DFT results

[r2SCAN on HSE06 geometries] alpha-quartz silicon dioxide, F-vacancy pair (F_O–v_O), charge 0, spin 1/2, about C1 symmetry, nucleus: O with 2 Si at 1.61 Å, 3.47 Å from the atom with the most spin: ¹⁷O NQCC = -5.33 MHz, local spin population from Voronoi analysis = 0.037 electrons